formula	system	method	remark	change in peak tensile stress relative to the pristine grain boundary [%]
fcc Cu Σ5(310)[001] STGB (Ti on a host site at the boundary)	one Ti atom per 0.20 nm² of GB area, tension normal to the GB at 0 K, lateral lattice parameters fixed, 40-site bicrystal, minimum width 3.6 Å, GB spacing 12 Å	DFT-PBEsol	not checked against measurements	22.5